DFT results

Task: estimate the PET-OMAD-S (machine-learned potential) result for CdGa4P4S (space group R3m).
Answer: bulk modulus 74 GPa

Q: What does DFT (r2SCAN) give for Sc3Ir2Hg3 (space group P-62m) (lattice fixed to that of Sc3Ir2Ag3)?
A: The bulk modulus is 144 GPa.